{"formula": "cubic Y4O", "sg": "Pm-3m", "case": "on the lattice of La4O", "xc": "OFR2", "theoretical band gap Eg [eV]": 0.0}
{"formula": "3R-MoSe2", "sg": "R3m", "case": "-0.75% uniaxial strain along [11-20]", "xc": "r²SCAN+D3(BJ)", "frequency of the lowest Γ-point optical mode (negative values denote imaginary frequencies) [cm-1]": 170.9}
{"formula": "rhombohedral In4Se3S", "sg": "R3m", "case": "at 1 GPa", "xc": "LDA", "theoretical minimum direct band gap [eV]": 0.309}
{"formula": "hexagonal PCl3", "sg": "P63", "xc": "LDA", "formation energy [eV/atom]": -0.9}
{"formula": "triclinic GaAlZn3CdNa2Te8", "sg": "P1", "xc": "optPBE-vdW", "hole effective mass (harmonic mean over directions) [m_e]": 0.326}
{"formula": "tetragonal Cs4SSe", "sg": "P4/mmm", "xc": "r²SCAN", "frequency of the lowest Γ-point optical mode (negative values denote imaginary frequencies) [cm-1]": 38.54}
{"formula": "trigonal Al2Ga4As3P3", "sg": "P3m1", "xc": "PET-OMAD-S (machine-learned potential)", "Voigt–Reuss–Hill shear modulus [GPa]": 39.35, "Hill-averaged Young's modulus [GPa]": 99.69, "elastic stiffness c11 [GPa]": 129.2, "elastic stiffness c12 [GPa]": 51.59, "elastic stiffness c13 [GPa]": 31.86, "elastic stiffness c33 [GPa]": 152.3}
{"formula": "trigonal In2ScN3", "sg": "P-3m1", "case": "-0.5% biaxial strain in the (0001) plane", "xc": "PBEsol", "frequency of the lowest Γ-point optical mode (negative values denote imaginary frequencies) [cm-1]": 108.0, "mean phonon thermal conductivity κph at a temperature of 300 K [W m-1 K-1]": 11.44, "κ_lat ⊥ c at room temperature [W m-1 K-1]": 11.96, "κL along the c axis at room temperature [W m-1 K-1]": 10.39, "average lattice thermal conductivity of the isotopically pure crystal at room temperature [W m-1 K-1]": 11.45}